Computed values

Within TM, a (010) film of Ir₂Pt (thickness ≈ 12 Å, Rh substituted for the outermost Ir) is found to have a vacuum work function of 5.39 eV.
Within DFT (PBEsol), Mg2Sc2Pt3 [R-3m] is found to have an elastic constant C33 of 154.2 GPa, an elastic constant C44 of 40.25 GPa, a Poisson's ratio (Voigt–Reuss–Hill average) of 0.332, a longitudinal wave speed cL in a polycrystal of 4.169 km/s, a vt (polycrystal) of 2.090 km/s and an elastic-constant Debye temperature TD of 265.2 K.
a FrSnAs(101̄0) slab [P6₃mc, #186] (3.7-Å-thick slab) was studied in HISS+SOC (remark: doubtful: it includes the strain energy of another functional's geometry), where its surface formation energy equals 0.34 J/m2.
Within WC, Zn₃Ga₅ [R3̄m, #166] is found to have a formation enthalpy of 0.04 eV/atom.
Experiment gives AuAl (β) a formation enthalpy of -77.4 kJ/mol. AuAl [P63/mcm] was studied in HSE06 hybrid DFT (remark: doubtful: it includes the strain energy of another functional's geometry), where its formation enthalpy equals -0.33 eV/atom.
a Ti₄Ir₂Co(0001) slab [R3̄m, #166] (13.8-Å-thick slab) was studied in vdW-DF2, where its computed energy gap equals 0.00 eV.
Within MACE-MPA-0+D3(BJ) (machine-learned potential), ScAsO3 [R3m] is found to have a volume of 14.7 A^3/atom.
Within SCAN, CsSnSe₃ [P1̄, #2] (remark: doubtful: it includes the strain energy of another functional's geometry) is found to have a formation enthalpy of -0.77 eV/atom.
Cd at the Tl position (site 2 of 2) in SrTl₂SnCl₆ [R3, #146] (1/8 substitution) was studied in r2SCAN meta-GGA, where its M_tot per cell equals 1 Bohr magnetons and its largest single-site spin moment (m_max) equals 0.267 Bohr magnetons.
an Y₂CuAs₂(112̄0) slab [P6₃/mmc, #194] (6.1-Å-thick slab) was studied in HSE06 hybrid DFT, where its computed energy gap equals 0.00 eV.
Within r2SCAN meta-GGA, Pb at the Ga position in Sr₆RhGa₂ [P31m, #157] (1/6 substitution) is found to have a density of electronic states g(E) within roughly 0.4 eV on either side of the Fermi level of 0.658 states/eV per atom.
Within HSE06+D3(BJ), Hf₄PtSe₆Te₄ [P3m1, #156] is found to have a formation enthalpy of -1.14 eV/atom.
In at the Bi position in Y₂BiO₂ [I4/mmm, #139] (with 20% indium) was studied in HISS, where its density of electronic states g(E) within roughly 0.4 eV on either side of the Fermi level equals 0.126 states/eV per atom.
Within PBEsol+D3(BJ), a lithium oxide(110) slab [Fm3̄m, #225] (11.3-Å-thick slab) is found to have an IP of 4.96 eV.
Within DFT (PBEsol), NaLi₂AcP₂ [P3̄m1, #164] is found to have a G_VRH of 42.23 GPa, a polycrystalline Young's modulus (Hill) of 100.0 GPa, an elastic constant C11 of 113.2 GPa and an elastic constant C12 of 25.46 GPa.
Within r2SCAN meta-GGA, a NbCuAl(100) slab [I4mm, #107] (7.2-Å-thick slab) is found to have a computed energy gap of 0.00 eV.
A neutral vacancy on the La sublattice (8-fold site) in La₃InSn₃ [P1̄, #2] (supercell of 28 atoms) was studied in DFT (PBEsol), where its density of electronic states g(E) within roughly 0.4 eV on either side of the Fermi level equals 0.687 states/eV per atom.
Within r2SCAN meta-GGA, cobalt chromate [Cmcm, #63] is found to have a magnetic moment per atom of 0.50 Bohr magnetons per atom.
Within r2SCAN meta-GGA, a (110) film of WIr (about 8 Å thick ({100} on the underlying cubic axes), with Ni for the outermost Ir) is found to have a density of electronic states g(E) within roughly 0.2 eV on either side of the Fermi level of 0.672 states/eV per atom.
Within HSE06 hybrid DFT, Ba₄FeBi₃O₁₂ [Im3̄m, #229] (remark: doubtful) is found to have a density of electronic states g(E) within roughly 0.4 eV on either side of the Fermi level of 0.091 states/eV per atom and a spin polarisation of the electronic states near the Fermi level of -23.38 %.
Within BEEF-vdW, As at the Ge position in half-Heusler VCoGe (1/8 substitution) (remark: doubtful: the moment doesn't fit the electron count, so bands are partly filled on this k-mesh) is found to have a M_tot per cell of 0.719 Bohr magnetons and a largest single-site spin moment (m_max) of 0.184 Bohr magnetons.
Within HSE12, the (100) surface of KLi2SbSe4 [I-42m] (7.0 Å film) is found to have a computed lowest direct band-gap energy E_dir of 3.079 eV.
Within r2SCAN meta-GGA, Ge at the P position in CsNaPH [P3m1, #156] (with 11.1% germanium) is found to have a M_tot per cell of 1 Bohr magnetons and a largest single-site spin moment (m_max) of 0.060 Bohr magnetons.
a Co₃Ni₃Cu(0001) slab [P6₃/m, #176] (10.0-Å-thick slab) was studied in DFT-LDA, where its vacuum work function equals 5.12 eV.